DFT results

At the DFT (r2SCAN) level, Co5Pd [C2/m, no. 12] shows a volume per atom of 11.6 A^3/atom.